When WNb2CrN4 (space group P-3m1) is calculated with HSE06 (remark: not the ground state), the largest spin moment on one atom is 1.198 μB.
We ran r2SCAN+rVV10 on ordered W0.25Mo0.75Te2 (space group Pmm2) ((010)-plane biaxial strain: +1.6%, cell clamped out of plane) (remark: doubtful) and found that its mean electron mass is 0.56 m_e.
When 1T-titanium disulphide (space group P-3m1) (+2% (0001) biaxial strain) is calculated with GFN1-xTB (tight binding) (remark: doubtful: it relaxed to a cell whose proportions differ from the given one's by over 8%; without LO-TO splitting), the top optical phonon is 305 cm-1.
We ran GFN1-xTB (tight binding) on ordered AlP0.5As0.5 (space group R3m) (pressurized to 8 GPa) and found that its volume is 19.6 Å³/atom.